Calculated properties

Q: What does r²SCAN give for Fe2Mn2Rb3S6 (C2/m, No. 12)?
A: The volume per atom is 26 A^3/atom.

Q: What does r²SCAN+U+rVV10 give for Cs2TaVBr6 (P-3m1)?
A: The volume per atom is 31 A^3/atom.

Q: What does r²SCAN give for EuAl2H8 (I4/m)?
A: The volume per atom is 16 A^3/atom.

Q: What does r²SCAN give for CdNa2S2 (C2/m, No. 12)?
A: The volume per atom is 23 A^3/atom.